DFT results

1. HfO2/nitrided SiO2 on Si(001), Si atom (bonded to 1 H at 1.48 Å and 3 Si at 2.36 to 2.41 Å; 0.5 Å into the Si from the Si/SiO2 interface at the channel's lower face) in a stack: HSE06 ΔSCF (remark: atoms' shifts narrowly missed their lab check; one small model of the interface; the frozen core made Si's shifts 12% too large in test molecules) Si 2p CLS vs. mean BE inside the Si 0.19 eV
2. β-Si3N4 (0001) facet functionalized with NH2 at 6.0/nm² and NH at 6.0/nm², N atom (in Cl2H3HfN2; bonded to 2 H, N and Hf) of the adsorbed product of the step N-HfCl3* + N2H4 → N-HfCl2(NHNH2)* + HCl (earlier: HfCl4 binds at N-H and loses Cl as HCl), surface coverage 0.67 nm⁻²: HSE06 ΔSCF on r2SCAN+rVV10 geometries (remark: its lab check passed, but had no case like this; the product may have lower forms) N 1s binding energy (referenced to the vacuum level of the adsorbate-free surface, calibrated to one measured line) 404.21 eV, N 1s binding energy shift relative to the substrate peak 3.77 eV
3. the gas-phase protolysis Rh(CH2CHCH2)(CO)2 + HCl → RhCl(CO)2 + CH3CHCH2: r2SCAN-D4//ωB97X-D3(BJ) (remark: the same calculation in ωB97M-V missed its lab check on transition metals' reaction enthalpies) enthalpy of reaction at 298 K 29.8 kJ/mol
4. Si2N2O on Si(001), Si atom (bonded to 2 O at 1.58 to 1.59 Å and 2 N at 1.68 to 1.69 Å; 4.1 Å into the amorphous Si2N2O from the interface) in a stack: r2SCAN ΔSCF on HSE06 geometries (remark: atoms' shifts narrowly missed their lab check; one small model of the interface; the frozen core made Si's shifts 12% too large in test molecules; includes this model's interface dipole) Si 2p CLS vs. mean BE inside the Si 2.64 eV
5. aqueous cleavage of the Ga-O bond of Ga(OH)2(H2O)-OIn(OH)2(H2O) (a cluster model of an oxide of In, Ga, Zn or Sn, such as IGZO or ITO) by HF with H3O⁺, with 3 extra waters treated explicitly, 1 mol L⁻¹ preassembled etchant, metal first coordinates the incoming group: ωB97M-V/SMD//B3LYP-D4 (remark: this method missed its lab check; in ωB97M-V/SMD it lies below a neighboring minimum, so is no barrier from that side; includes the metal's uptake of water; the metal may hold too few waters; forms with a further bridge, which can be much lower, were left out) G_rel of the 3rd TS (Ga–O bond scission with H transfer, T = 25 °C, zero at isolated reactants) -71.2 kJ/mol
6. gas-phase ion-pair formation e⁻ + tBuSH → tBu⁺ + SH⁻ + e⁻, parent molecule: tert-butanethiol: B2GP-PLYP-D3(BJ)//ωB97X-D3(BJ) (remark: not checked against measurements) thermochemical reaction threshold ΔE(0 K) 7.49 eV
7. Br–H bond scission in adsorbed HBr on Mo(110) with a Br precoverage of 6.2 × 10^14 cm⁻², 1.12 nm² surface supercell: rev-vdW-DF2 (remark: this method missed its lab check on clean surfaces' barriers; the saddle is mainly another motion than the bond's breaking) forward activation barrier from the adsorbed reactant 0.06 eV, reverse barrier referenced to the products adsorbed separately 2.28 eV
8. wurtzite AlN in P63mc, no. 186, carbon interstitial (C(i)), lowest-energy configuration for each charge state: HSE06 (remark: not checked against measurements) ΔV_rel (q = +2, EF = EV) 12.7 Å^3, relaxation volume (charge state +2, electron reservoir at the CBM) 26.7 Å^3, sensitivity of the defect formation energy to biaxial tensile strain in the (001) plane, charge state +2, electron chemical potential at the VBM 7 meV/%, strain sensitivity of the charged-state formation energy at the VBM, q = +2, uniaxial tensile stress along [100], signed per unit tensile strain 3 meV/%